Computed values

Crystal  System  Method  Remark  Result
gaseous Ti(NMe2)3(O2CH)  name: tris(dimethylamido)(formato)titanium  B2GP-PLYP-D3(BJ)//ωB97X-D3(BJ)  not checked against measurements  vertical ionization potential 7.75 eV; adiabatic IE 6.90 eV; adiabatic electron affinity 0.50 eV; first VDE of the corresponding monoanion 0.94 eV
gaseous NbHEt4  name: tetraethylhydridoniobium  ωB97M-V//ωB97X-D3(BJ)  not checked against measurements  vertical ionization potential 8.43 eV; AIE (cation rearranges) 5.71 eV; EA_vert 0.07 eV; adiabatic electron affinity 0.94 eV; first VDE of the corresponding monoanion 1.31 eV
gaseous Zr(NHMe)(NMe2)3  name: tris(dimethylamido)(methylamido)zirconium  ωB97M-V//ωB97X-D3(BJ)  not checked against measurements  vertical ionization potential 7.46 eV; adiabatic IE 6.80 eV
gaseous Mo(C2Me2)(CO)5  name: (2-butyne)pentacarbonylmolybdenum  ωB97M-V//ωB97X-D3(BJ)  not checked against measurements  vertical ionization potential 7.33 eV; adiabatic IE 6.94 eV; adiabatic EA with the anion optimized to a complex of weakly interacting fragments 0.76 eV; negative-ion vertical detachment energy (ion made up of loosely held fragments) 1.72 eV
gaseous Sc(NEtMe)2(OH)  name: bis(ethylmethylamido)(hydroxo)scandium  r2SCAN-D4//ωB97X-D3(BJ)  not checked against measurements  vertical ionization potential 6.97 eV; AIE (cation rearranges) 6.55 eV; adiabatic electron affinity 0.39 eV; first VDE of the corresponding monoanion 0.65 eV
gaseous SiBr(OMe)3  name: bromotrimethoxysilane  CCSD(T)//ωB97X-D3(BJ)  not checked against measurements  vertical ionization potential 10.65 eV; adiabatic IE 9.96 eV
gaseous YCl2(NEt2)  name: dichloro(diethylamido)yttrium  PBE0-D3(BJ)//ωB97X-D3(BJ)  not checked against measurements  vertical ionization potential 7.93 eV; adiabatic IE 7.44 eV; EA_vert 0.29 eV; adiabatic EA (anion rearranges during geometry optimization) 1.02 eV; vertical detachment energy of the rearranged anion 1.23 eV
gaseous Fe(cod)  name: (1,5-cyclooctadiene)iron  r2SCAN-D4//ωB97X-D3(BJ)  not checked against measurements  vertical ionization potential 5.64 eV; adiabatic IE 5.58 eV
gaseous GaMe3(py)  name: trimethyl(pyridine)gallium  ωB97M-V//ωB97X-D3(BJ)  not checked against measurements  vertical ionization potential 8.50 eV; adiabatic IE 7.43 eV; EA_vert 0.11 eV; adiabatic electron affinity 0.56 eV; first VDE of the corresponding monoanion 0.82 eV
gaseous Nb(iPr)F4  name: tetrafluoro(isopropyl)niobium  B2GP-PLYP-D3(BJ)//ωB97X-D3(BJ)  not checked against measurements  vertical ionization potential 10.21 eV; adiabatic IE 9.00 eV; EA_vert 0.89 eV; adiabatic electron affinity 1.55 eV; first VDE of the corresponding monoanion 2.04 eV
gaseous S(OH)(OtBu)  name: (tert-butoxo)(hydroxo)sulfur  ωB97M-V//ωB97X-D3(BJ)  not checked against measurements  vertical ionization potential 8.61 eV; adiabatic IE 7.95 eV; adiabatic EA (anion rearranges during geometry optimization) 1.22 eV; vertical detachment energy of the rearranged anion 2.23 eV
gaseous Fe(CO)4(N2)  name: tetracarbonyl(dinitrogen)iron  ωB97M-V//ωB97X-D3(BJ)  not checked against measurements; the double hybrid and the other functionals disagree  vertical ionization potential 7.89 eV; EA_vert 0.09 eV; adiabatic EA with the anion optimized to a complex of weakly interacting fragments 1.62 eV
gaseous MgCp(tBu)  name: (tert-butyl)(cyclopentadienyl)magnesium  B2GP-PLYP-D3(BJ)//ωB97X-D3(BJ)  not checked against measurements  vertical ionization potential 7.70 eV; adiabatic IE 6.96 eV
gaseous GaMe2(iPr-amd)  name: (N,N'-diisopropylacetamidinato)dimethylgallium  PBE0-D3(BJ)//ωB97X-D3(BJ)  not checked against measurements  vertical ionization potential 7.36 eV; adiabatic IE 7.07 eV
gaseous Hf(NHtBu)(OMe)3  name: (tert-butylamido)trimethoxohafnium  ωB97M-V//ωB97X-D3(BJ)  not checked against measurements  vertical ionization potential 8.05 eV; adiabatic IE 7.50 eV
gaseous YH(NMe2)2  name: bis(dimethylamido)hydridoyttrium  PBE0-D3(BJ)//ωB97X-D3(BJ)  not checked against measurements  vertical ionization potential 7.37 eV; adiabatic IE 7.06 eV; EA_vert 0.27 eV; adiabatic electron affinity 0.50 eV; first VDE of the corresponding monoanion 0.71 eV